Calculated properties

With DFT-PBE, we obtain for the (11-20) surface of Cd2MgO3 (P3m1) (3.5 Å slab) a mean distance to the nearest neighbour of 1.975 Å, a distance between the film's outermost nuclei of 2.054 Å and a shortest distance between two atoms of 1.868 Å.
With DFT-r2SCAN, we obtain for the (100) surface of Cd2SeS (Pmn21) (6.4 Å slab) a mean distance to the nearest neighbour of 2.524 Å, a distance between the film's outermost nuclei of 4.688 Å and a shortest distance between two atoms of 2.471 Å.
With DFT-PBEsol, we obtain for the (11-20) surface of 6R-CaSi2 (5.8 Å slab) a mean distance to the nearest neighbour of 2.546 Å, a distance between the film's outermost nuclei of 4.278 Å and a shortest distance between two atoms of 2.338 Å.
Calculations on the (111) surface of L12 ZrIr3 (Pm-3m) (11.5 Å film) with DFT-PBE yield a mean distance to the nearest neighbour of 2.764 Å, a distance between the film's outermost nuclei of 9.168 Å and a shortest distance between two atoms of 2.748 Å.
Calculations on the (110) surface of Mo (15.7 Å slab) with DFT-PBE yield a mean distance to the nearest neighbour of 2.686 Å, a distance between the film's outermost nuclei of 13.23 Å and a shortest distance between two atoms of 2.649 Å.
Calculations on the (10-10) surface of Ga3PAs2 (P63mc) (6.8 Å slab) with DFT-PBEsol yield a mean distance to the nearest neighbour of 2.367 Å, a distance between the film's outermost nuclei of 5.178 Å and a shortest distance between two atoms of 2.264 Å.
Calculations on the (110) surface of TaTiGe2Si2 (F222) (8.4 Å slab) with DFT-PBEsol yield a mean distance to the nearest neighbour of 2.543 Å, a distance between the film's outermost nuclei of 7.682 Å and a shortest distance between two atoms of 2.514 Å.
With rev-vdW-DF2, we obtain for a sheet of C (R-3m) (5 layers) a mean distance to the nearest neighbour of 1.424 Å, a height between the outermost atoms of 13.60 Å and a mean spacing of the layers of 3.400 Å.